First-principles data

Ti2CSe in P63/mmc by r2SCAN, for its lowest face → surface energy γ 1.20 J m-2, work function 4.97 eV
trigonal GeSi7O16 in P3_121, F in an interstitial position by r2SCAN, against HSE06's band edges → donor energy level below the bottom of the conduction band 5.91 eV, acceptor CTL w.r.t. VBM 1.91 eV, deepest defect energy level (above the VBM or below the CBM, whichever is closer) 1.91 eV
scheelite-type SrMoO4 in I41/a by r²SCAN → energy gain upon hole self-trapping 0.53 eV, self-trapped hole level depth 1.79 eV
Ta2NbIr in Fm-3m, (110) surface by r²SCAN (remark: on (110), with the saddle 0.62 eV below the gas) → DFT-r2SCAN reaction barrier for H2O dissociation starting from the free molecule and clean surface 0.00 eV
trigonal Ta2N (ditantalum nitride) in P-31m, (10-11) surface plane by r2SCAN+rVV10 → surface energy per unit area 3.3 J m-2
cubic intermetallic Ti6Ni7Ga16 in Fm-3m, N in an interstitial position by r²SCAN → E_bind (single N interstitial) 3.00 eV, relaxation volume of one N interstitial -6.1 Å^3, change in total magnetization of the cell upon insertion of one N atom 0.00 μB
tetragonal silver cadmium gallium telluride (AgCd2GaTe4) in I-42m by HSE → calculated direct band gap 1.39 eV
orthorhombic intermetallic ZrTiMo in Imma, (110) surface plane by r²SCAN → workfunction 3.6 eV